Simulation summary

Formula	Symmetry	Functional	Mean atomic volume [Å³/atom]
monoclinic Rb₃FeO₃	C2/m, #12	r²SCAN+rVV10	20